At the r2SCAN molecular dynamics level, the recoil ejection of Mg from the surface of pristine MgO(100) (PKA: Mg, 5 Mg-O bonds to the surface, depth 0.04 Å below the highest atom, recoil energy 18.21 eV at polar angle 50° from the outward normal, random unblocked azimuth, 1.41 nm² cell, 0 K, single MD trajectory) shows a gain in potential energy (at 60.93 fs) of 13.18 eV, a gain in potential energy (at 80.39 fs) of 13.72 eV and a gain in potential energy (at 106.52 fs) of 14.41 eV.

At the r2SCAN molecular dynamics level, the recoil ejection of Hf from the surface of monoclinic HfO₂(1̄11), OH-terminated with 2.3 terminal and 2.3 bridging groups per nm², where Cl substitutes for OH at 3.1 per nm² (Hf kicked along the outward surface normal with 20.13 eV, bonded by 5 Hf-O and 2 Hf-Cl bonds, 1.83 Å beneath the topmost atom, 1.31 nm² supercell, T = 0 K, single trajectory) shows a gain in potential energy (at 167.8 fs) of 12.59 eV, a gain in potential energy (at 215.8 fs) of 14.37 eV, a gain in potential energy (at 253.3 fs) of 13.28 eV and a gain in potential energy (at 292.3 fs) of 13.71 eV.

According to r2SCAN molecular dynamics, one impact of a neutral 25 eV Xe atom on pristine Si(100) in the p(2×2) asymmetric-dimer structure (0° off normal, aimed 0.1 Å from the uppermost Si, initial line of flight 0.10 Å from top Si and 1.82 Å from Si at depth 1.4 Å, T_sub = 0 K, depth w.r.t. the uppermost host atom (+ below, − above)) (remark: one trajectory, not a mean) has a gain in potential energy (at 551.4 fs) of 9.63 eV and a gain in potential energy (at 593.4 fs) of 8.79 eV.